DFT results

1. amorphous oxide with a metal composition of In:Ga:Zn = 1:3:6, Zn atom (neighbours O at 1.95, 1.97, 2.03 and 2.12 Å; H at 2.11 Å; nearest metal Zn at 2.91 Å; 2.11 Å from the defect) at interstitial H (charge 0; as H on metal; nearest metals Zn at 1.8 Å, Zn at 1.8 Å, Zn at 2.1 Å, Zn at 2.4 Å and Ga at 3.0 Å): r²SCAN (remark: a learned potential made the glass; the structure isn't a minimum in HSE06; the isotropic part lacks core polarization; this form is never the stable one in HSE06) Fermi contact term a_iso for ⁶⁷Zn -9.8 MHz, smallest-magnitude principal value of the ⁶⁷Zn hyperfine tensor -6.8 MHz, principal ⁶⁷Zn hyperfine coupling constant of intermediate magnitude -10.2 MHz, largest-magnitude ⁶⁷Zn A-tensor principal component -12.3 MHz
2. amorphous InGaZnO4 with a low mass density of 4.75 g cm⁻³, Zn atom (neighbours O at 1.81, 1.83 and 2.15 Å; nearest metal Ga at 3.22 Å; 4.5 Å from the defect) at an O vacancy (charge +1; the missing O was bonded to 3 In and 1 Ga; nearest metals In at 2.3 Å, Ga at 2.3 Å, In at 2.4 Å, In at 2.5 Å and In at 3.6 Å): LAK on r²SCAN geometries (remark: not checked against measurements; a learned potential made the glass; the isotropic part lacks core polarization; this form is never the stable one in HSE06) Fermi contact term a_iso for ⁶⁷Zn -8.2 MHz, smallest-magnitude principal value of the ⁶⁷Zn hyperfine tensor -7.6 MHz, principal ⁶⁷Zn hyperfine coupling constant of intermediate magnitude -8.3 MHz, largest-magnitude ⁶⁷Zn A-tensor principal component -8.9 MHz